formula	space group	functional	theoretical VBM–CBM gap [eV]	measured
Cs2NiPd3F12	C2/m	r2SCAN+U	0.78	-
RbKV2O6	C2/c	DFT-HSE06	4.65	-
MgInGaTe4	I-4	DFT-HSE06	2.14	-
YbFe(PO4)2	C2/m	DFT-HSE06	3.69	-
HfZrFe4	F-43m	DFT-HSE06	0.00	-
yellow mercuric iodide	Cmc21	r2SCAN+rVV10	2.07	band gap = 2.39 eV (β)
Ag2CrCl6	P-1	DFT-HSE06	0.10	-
RaMnSbF	P4/nmm	DFT-HSE06	1.63	-
CaGe3S4	Pm	DFT-HSE06	1.10	-
TlLa2SbO7	Imma	DFT-HSE06	2.78	-
YNiGe	Pnma	DFT-r2SCAN	0.00	-
hexagonal elpasolite Cs2NaAlF6	R-3m	DFT-HSE06	9.20	-
Ni3Co3S8	R-3m	DFT-HSE06	0.00	-
C11H16BrN	P21	DFT-HSE06	5.00	-
K2LiPa3S8	Cm	r2SCAN+rVV10	0.00	-
LaCe2AcN4	P2/m	DFT-HSE06	0.00	-
Na2InTiS4	P2/m	DFT-HSE06	1.73	-
Ti3Co4Ga	R-3m	DFT-r2SCAN	0.00	-
Cs2Pd3S4	Fmmm	DFT-HSE06	2.35	-
Gd5As2O10F	P1	DFT-HSE06	5.00	-
La3MnSe6	Cmc21	DFT-HSE06	0.00	-
LiLa(CN2)2	P21/m	DFT-HSE06	4.27	-
GeAsP	C2	DFT-HSE06	2.13	-
Li2PbSnCl6	R3	DFT-HSE06	4.41	-